Cd2GeSiN4 (space group #82), with the lattice vectors of Zn2GeSiN4; DD-RSH-CAM; calculated band gap 3.93 eV
LiCu2SbS4 (space group #121); HSE06 hybrid DFT; calculated band gap 1.28 eV
ScInN2 (space group #51); RS-DDH; calculated band gap 1.93 eV
Ta3Al2Si4 (space group C2), on the lattice of Mo3Al2Si4; HSE06 hybrid DFT; calculated band gap 0.00 eV
TiAuAl (space group #216); HSE06 hybrid DFT; calculated band gap 1.06 eV
Ag4LiI5 (space group R-3m); HSE06 hybrid DFT; calculated band gap 2.21 eV
Pb3Hf2O7 (space group I4/mmm); WC; calculated band gap 2.02 eV
BaN3Cl (space group #11); B3LYP+SOC; calculated band gap 5.76 eV
AuCu3 (space group #47); HSE06 hybrid DFT; calculated band gap 0.00 eV; vs expt.: AuCu3 (Fm-3m): band gap = 0 eV (a metal, no gap)
Ba2ZrTaO6 (space group Fm-3m), on the lattice of Ba2TiTaO6; rMS-RPBEl; calculated band gap 0.00 eV
KF (space group #225), (111) plane strained biaxially by -0.8%; DD-RSH-CAM; calculated band gap 12.52 eV; vs expt.: unstrained KF (rocksalt, Fm-3m): band gap = 10.7 eV
AsNO (space group #24); HSEsol; calculated band gap 3.97 eV